Zr$_2$NiGe$_2$ [C2/m], (001) facet, no spin
functional: r2SCAN
E$_{surf}$: 1.74 J/m²

LiV$_3$O$_8$ [P2$_1$/m], (10$\bar{1}$) facet
functional: r2SCAN
remark: may be polar
E$_{surf}$: 0.70 J/m²

chalcopyrite-type ZnSiP$_2$, (100) facet
functional: r2SCAN
E$_{surf}$: 1.13 J/m²

Tl$_2$Ag$_2$GeTe$_4$ [Fmm2], (110) facet
functional: r2SCAN+rVV10
E$_{surf}$: 0.31 J/m²

TlCu$_2$Te$_2$ [I4/mmm], (107) facet
functional: r2SCAN+rVV10
E$_{surf}$: 0.42 J/m²

BaSr$_3$O$_4$ [Pm$\bar{3}$m], (100) facet
functional: r2SCAN
E$_{surf}$: 0.49 J/m²

CaY$_2$Ge$_4$O$_{12}$ [Cmme], (010) facet
functional: r2SCAN
remark: perhaps lowered by a distortion
E$_{surf}$: 1.18 J/m²

YPt$_2$B$_2$C [I4/mmm], (213) facet
functional: r2SCAN
E$_{surf}$: 1.55 J/m²